## rhombohedral CdAlSbS [R3m]
AK13 results
⟨ε∞⟩: 6.670
zero-frequency electronic refractive index (directional average): 2.583

## trigonal ordered Cs0.5Li2.5Bi [P3m1]
HSE06 results
length of lattice vector a: 4.841 Å
cell length c: 11.25 Å
mass density: 4.258 g/cm³
⟨dNN⟩: 2.877 Å

## tetragonal RbCaH2F [P4/mmm]
PBEsol results
harmonic average of the effective mass of holes over crystal directions: 0.793 m0
Hill-averaged shear modulus GH: 22.86 GPa
aggregate Young's modulus Y (VRH): 55.52 GPa
C11: 57.18 GPa
C12: 8.53 GPa

## MgZnGe2O6 [C2/c]
PBEsol results
me*: 0.31 m0

## hexagonal Ba2NiCuAs2 [P-6m2]
sX-LDA results
computed electronic band gap: 0.00 eV

## tetragonal Pt2AuCu3 [P4/mmm]
PBEsol results
remark: doubtful: the average over energy may be far from the value at the Fermi level itself, and can even change the other way
N(E) within ~0.2 eV of EF: 0.424 states/eV per atom

## monoclinic In2Al2N3P [C2]
HSE03 results
computed electronic band gap: 1.15 eV

## monoclinic GaBiS2 [P2/c]
HSE06 results
formation energy: -0.48 eV atom⁻¹

## BaLaScHfO6 [R3]
r²SCAN results
atomic volume: 15.2 A^3/atom

## MgZn2SSe2 [Cm]
MGGAC results
me*: 0.22 m0

## hexagonal Na3AgTe [P6_3/m]
optB88-vdW results
computed electronic band gap: 0.00 eV

## tetragonal Fe2IrZn [P4/mmm]
r²SCAN results
formation energy: -0.14 eV atom⁻¹